DFT results

LDA gives the titanium tantalum niobium nitride TiTaNb2N4 (R-3m) a density of states within about 0.2 eV of the Fermi level of 0.423 states/eV per atom.
r2SCAN+rVV10 predicts that PbSi3C2Ge2 (P3m1) (remark: doubtful) has a density of states within about 0.2 eV of the Fermi level of 0.147 states/eV per atom.
PBEsol predicts that AgIn2Sn2 (I4mm) (-2.25% biaxial strain in the (001) plane) has a density of states within about 0.2 eV of the Fermi level of 0.454 states/eV per atom.
PBEsol gives TaSiC2 (P3m1) (-2.4% uniaxial strain along [0001]) a calculated band gap of 0.00 eV.
r²SCAN predicts that the tungsten vanadium oxide WVO4 (Pc) (in the unit cell of TiVO4) (remark: doubtful: the average over energy may be far from the value at the Fermi level itself, and can even change the other way) has a density of states within about 0.4 eV of the Fermi level of 0.399 states/eV per atom.
PBEsol predicts that intermetallic TiTa3Mo4 (Cmm2) ((010)-plane biaxial strain: +1%) has a density of states within about 0.2 eV of the Fermi level of 0.908 states/eV per atom, an energy relative to the unstrained cell of 2.853 meV/atom and a mean in-plane stress, positive in tension of 3.144 GPa.
GFN1-xTB (tight binding) gives a sheet of niobium tungsten sulfide NbWS4 (under an in-plane biaxial strain of +1.5%) a density of states within about 0.2 eV of the Fermi level of 0.863 states/eV per atom, an energy relative to the unstrained cell of 4.740 meV/atom and a mean in-plane stress, positive in tension of 1.399 N/m.
LDA gives FeAsS (P21/c) (-1.5% biaxial strain in the (100) plane) (remark: doubtful) an electron effective mass of 2.62 m_e.